First-principles data

Crystal, System, Theory, Remark, d_min(H_molecule–Ru_surface) [Å], Maximum H-H bond elongation in the molecule upon adsorption [%], q_Bader of the adsorbed molecule [e]
bare Ru(0001), "H2 adsorbed on a full inhibitor layer of aniline (bound by aniline → C6H6N* + ½ H2; 1.9 per nm²), 1.57 nm² cell", r2SCAN+rVV10, -, 1.74, 19, -0.03
"amorphous Si3N4 with 4.3 NH2 and 4.3 NH per nm², carrying the product of N-H* + Ru(EtCp)(dmpd) → N-Ru(EtCp)* + Hdmpd", "H2 adsorbed, 1.16 nm² cell", r2SCAN+rVV10, includes a rearrangement of the surface; one patch of a glass that a learned potential made; the precursor's own reaction is doubtful; the reference surface relaxed to a lower form; the slab has a lower form, 1.71, 18, -0.05